First-principles data

The H-B pair (H(i)–B(N)) in h-boron nitride (P63/mmc) (at the measured lattice, charge 0, spin 1/2, about Cs symmetry, nucleus: B with 2 N at 1.43 to 1.44 Å and 1 B at 1.59 Å, 1.59 Å from the atom with the most spin, mean of 2 alike) was studied in r2SCAN on HSE06 geometries (remark: in a test radical the isotropic part was over 25% off the all-electron value), where its ¹¹B Fermi contact term A_iso equals -16.3 MHz and its ¹¹B anisotropic hyperfine constant b (A∥ = a + 2b) equals 3.80 MHz.